First-principles data

- Ca6AgAuSn4 (I4/mmm): HSEsol density of states N(E) averaged over approximately E_F ± 0.4 eV 0.386 states/eV per atom